DFT results

Crystal; Space group; System; Functional; Remark; Result
a-InZnO (In:Zn = 1:1); -; "O atom (bonded to 2 In and 2 Zn; 2.65 Å from the defect) at an O vacancy with one H 3.4 Å away (charge -1; as H on metal; the missing O was bonded to 3 In and 1 Zn; the metals nearest to the vacant site are Zn at 1.6 Å, In at 1.9 Å, In at 1.9 Å, In at 2.8 Å and In at 3.4 Å)"; LAK on r²SCAN geometries; "such values missed their lab check; a learned potential made the glass; it may ionize in a larger cell; metals trap two of the electrons, and in HSE06 such forms are almost never as stable as charge +1"; quadrupole coupling C_Q of ¹⁷O 1.89 MHz
an N dangling bond (backed by three Ga) near the interface of Al2SiO5 on GaN(0001); -; 1.0 Å into the GaN from interface 2, the N face, (000-1), of GaN against Al2SiO5, total charge +1, reaction: N-H + H on an anion → bare N + H2; r2SCAN; "one path at one site in one model; more than one step, with one saddle converged; only H's modes are counted; not checked against measurements"; "zero-point correction to the forward barrier (with hydrogen) -0.240 eV; zero-point correction to the forward barrier (with deuterium) -0.170 eV; zero-point correction to the reverse barrier (with hydrogen) -0.021 eV; zero-point correction to the reverse barrier (with deuterium) -0.015 eV; zero-point correction to the reaction energy (with hydrogen) -0.219 eV; zero-point correction to the reaction energy (with deuterium) -0.155 eV"
bare monoclinic HfO2(001); -; etch step COF2(g) → COF (on 1 Hf and 1 O) + F (on 2 Hf), with the surface's Hf-O formed, and Hf-O parted (COF2 breaking its C-F bond), 1.06 nm² cell; HSE06-D3(BJ)//r²SCAN+rVV10; "not checked against measurements; the surface is metastable, as it has a lower form"; "adsorption energy before reaction (negative if bound) -0.77 eV; reaction energy (from the separated reactants to the product) -3.52 eV"
reaction Ti(N(CH3)2)2Cl2* → Ti(N(CH3)2)2Cl* + Cl* on Al-terminated γ-TiAl(110) precovered with 7.3 CH3 per nm²; -; cell cross-section 1.37 nm^2; harmonic transition-state theory on rev-vdW-DF2; "this method missed its lab check on clean surfaces' barriers; the barrier may be far too high, as the path may not begin at the reactant's lowest pose; the surface itself rearranges; counts from the reactant's rearranged layer; any barrier to entering the layer is left out; may be too fast, as any rise to the separated fragments isn't counted"; log10 of the reaction probability per collision from the gas (300 °C, if the layer doesn't block it) -8.9
SiH2I2* dissociating to SiHI2* + H* on Co/Si-terminated CoSi(100) at 1.3 iPr-amd/nm²; -; 1.56 nm² cell, iPr-amd: N,N'-diisopropylacetamidinate; optB88-vdW//rev-vdW-DF2; "the same calculation in rev-vdW-DF2 missed its lab check on clean surfaces' barriers; a bond is so stretched that an adsorbate may be little more than its pieces"; reverse activation barrier from the separately adsorbed products 0.70 eV
F-passivated 2×1 Si(100) surface with each dimer atom capped by a single F; -; one impact of a neutral 50 eV Ar atom, at 55° polar incidence onto a 0 K slab, trajectory passing 1.84 Å from F 1.5 Å over the top and 1.23 Å from F 1.5 Å over the top, depths measured from the host's highest atom, positive downward, negative above; r²SCAN molecular dynamics; one trajectory, not a mean; "gain in potential energy (at 26.2 fs) 1.31 eV; gain in potential energy (at 30.5 fs) 2.73 eV; gain in potential energy (at 42.4 fs) 12.17 eV; gain in potential energy (at 53.2 fs) 11.03 eV; gain in potential energy (at 107.4 fs) 24.67 eV; gain in potential energy (at 257 fs) 27.27 eV"
amorphous SiO2 (1.4 free OH per nm²); -; ligand transfer O* + TaF5 → O-TaF4* + F*, which hands F to a top Si atom (originally bonded to 4 O), 1.45 nm^2 surface supercell; transition-state theory on RPBE//r²SCAN+rVV10; "not checked against measurements; a higher saddle may lie on the way; a lower path may exist; one patch of a glass that a learned potential made; the barrier may be largely the molecule's release from another site; the site is in a strained three-membered ring; the surface is metastable, as it has a lower form; this method's largest rise lies between other states"; "log10 of the rate of crossing the barrier in s⁻¹ (from the gas at 1 Torr, per free site, 150 °C) -12.6; log10 of the rate of crossing the barrier in s⁻¹ (from the gas at 1 Torr, per free site, 250 °C) -10.3; log10 of the rate of crossing the barrier in s⁻¹ (from the gas at 1 Torr, per free site, 350 °C) -8.7; log10 of the rate constant of crossing the barrier in s⁻¹ (from the adsorbed state, 150 °C) -1.8; log10 of the rate constant of crossing the barrier in s⁻¹ (from the adsorbed state, 250 °C) 0.8; log10 of the rate constant of crossing the barrier in s⁻¹ (from the adsorbed state, 350 °C) 2.5"
the reaction BH3* + F* → BH2* + HF* on Mo(321) precovered with 10.8 F per nm²; -; 1.11 nm² cell; r²SCAN+rVV10//rev-vdW-DF2; "the same calculation in rev-vdW-DF2 missed its lab check on clean surfaces' barriers; it binds differently on the clean surface"; energy of the transition state less that on the clean surface, both relative to the gas 1.99 eV
interstitial F in amorphous In-Ga-Zn oxide (In:Ga:Zn = 1:1:2); -; at a site where it rests at charge -1 as a fluoride ion, with F bonded to In at 2.19 Å, In at 2.20 Å, Zn at 2.27 Å, Fermi level at the conduction band minimum, against ½F2; DD-PBE0; "a learned potential made the glass; not checked against measurements; one site in one model"; formation energy (charge -1) -3.89 eV
Si on Hf's site near the interface of Hf0.5Zr0.5O2/SiO2 on Si(001); -; first SiO2/a-Hf0.5Zr0.5O2 interface (no. 2), 0.9 Å inside the Hf0.5Zr0.5O2, site coordination 6 O; HSE06; "one site in one model; shallow levels aren't counted"; stable charge across the gap of Si 0.00 e
H-terminated Ge(111) (one H per surface Ge atom); -; etch step (*Ge)GeCl3 + HF(g) → *GeH + GeCl3F(g) (HF breaking the last Ge-Ge back bond), supercell cross-section 1.25 nm²; r²SCAN+rVV10; this method missed its lab check on barriers; "activation barrier (from the adsorbed state) 2.23 eV; transition-state energy (relative to the separated reactants) 1.94 eV; reverse barrier (from the adsorbed products) 1.72 eV"
polar Pca2₁ phase of HfO2 with 6.25 cat.% K and compensating vacancies on 4.69% of O sites; -; unstressed, one Hf30K2O61 special quasi-random structure, single-domain, long axis labelled 1, positive 3 along the polarization relative to the fluorite parent phase; PBEsol; "not checked against measurements; the polar phase is strongly distorted"; "elastic constant C44 69 GPa; elastic constant C55 71 GPa; elastic constant C66 81 GPa"
monolayer boron phosphide on a polar monolayer of α-In2Se3-type Ga2S3; -; 2×2 on √3×√3 cells, rotated by 30°, the polar layer strained to fit, the polar layer's dipole away from boron phosphide, which lies on its sixfold side; optB86b-vdW; "not checked against measurements; rough, as the gap is nearly or fully closed"; "interlayer spacing between the facing atomic planes 3.520 Å; electrostatic potential step (vacuum above minus below) -1.052 V"
reaction Ta(NH2)Cp(CO)2* → TaCp(NH)(CO)2* + H* on N-terminated ε-TaN(10-11); -; -; rev-vdW-DF2; this method missed its lab check; activation barrier from the adsorbed reactant 0.36 eV
SiO2/Si(001); -; "Si dangling bond (backed by three O) with added Br (charge 0; 2.9 Å into the amorphous SiO2 from the interface; nearest its centre are Br at 1.1 Å, Si at 1.1 Å and O at 2.2 Å) in a stack"; PBEsol on HSE06 geometries; "atoms' shifts narrowly missed their lab check; one small model of the interface"; initial-state O 1s binding-energy shift caused by the defect (one atom 4.7 Å from the defect's centre) 0.06 eV
Si2CN4 (silicon carbodiimide nitride); Aea2; tantalum substitutional on carbon, Δμ_i = 0 for all elements, relative to the elemental phases; r²SCAN with HSE06 band edges; "not converged with the cell's size; not checked against measurements"; "formation energy with Fermi level in mid gap 1.18 eV; most stable charge with Fermi level in mid gap 1 e"